compound & symmetry & method & remark & result \\
\hline
Tl2OsCl4F2 & No. 12 & r²SCAN+rVV10 shifted to the HSE06 gap & - & calculated onset above band gap 0.06 eV; onset of direct absorption at 10 per μm 3.05 eV; direct absorption at 589 nm 0.00 per μm; efficiency of an ideal solar cell 0.5 μm thick by direct absorption 11.8 % \\
CaErInCl6 & No. 163 & hybrid DFT (HSE06) & 4f levels left out & calculated band gap 4.53 eV \\
Cs4Cu6S5 & No. 157 & hybrid DFT (HSE06) & - & calculated least direct gap 3.15 eV; calculated band gap with spin-orbit coupling 2.93 eV \\
Na2YNpSe4 & No. 10 & r²SCAN+rVV10 shifted to the HSE06 gap & - & refractive index at 589 nm (nearly perpendicular to the ab plane) 2.37; refractive index at 589 nm (along b) 2.58; refractive index at 589 nm (at 3° from a) 2.90 \\
LiAgHfCl6 & No. 163 & DFT (r2SCAN) & - & nearest neighbours (Hf–Cl) 2.46 Å; nearest neighbours (Li–Cl) 2.55 Å; nearest neighbours (Ag–Cl) 2.76 Å \\
Ca2Ir2Ga3 & C2/m & DFT (r2SCAN) & - & bulk modulus 87 GPa \\
sodium titanium pyrophosphate & No. 14 & r²SCAN+U & - & gap slope with pressure -4.3 meV/GPa; calculated gap slope with log volume 0.30 eV; calculated least direct gap slope with log volume 0.15 eV; log moment slope with log volume 0.06; hydrostatic bulk modulus 68.9 GPa \\
La2Cu3Zn2 & C2/m & DFT (r2SCAN) & - & mean Bader basin volume (La) 24.6 Å³; mean Bader basin volume (Cu) 18.5 Å³; mean Bader basin volume (Zn) 20.2 Å³ \\